Simulation summary

compound	case	method	remark	result
OH-terminated m-HfO2(-111) (terminal OH: 2.3 nm⁻², bridging OH: 2.3 nm⁻²)	O atom (in C4H10O3P; bonded to P, and to Hf of the surface; one of 2 alike) of reacted BuPO3H2 (split into C4H10O3P (on Hf) and H (on O)), areal coverage of 0.76 per square nanometer	HSE06 ΔSCF on r2SCAN+rVV10 geometries	not checked against measurements; other products may be lower	core-level O 1s binding-energy shift (relative to O bonded to P in gaseous BuPO3H2) -0.39 eV
amorphous Al2O3 on amorphous SiO2	O atom (bonded to 1 Si at 1.73 Å and 2 Al at 1.83 to 1.85 Å; 4.2 Å from the defect's centre; 1.3 Å into the amorphous Al2O3 from the interface) at an O vacancy with added H (charge -1; 1.2 Å into the amorphous Al2O3 from the interface) in a stack	r2SCAN ΔSCF on HSE06 geometries	atoms' shifts narrowly missed their lab check; one small model of the interface; atoms move off their sites	core-level O 1s binding-energy shift (relative to the same atom without the defect) -0.96 eV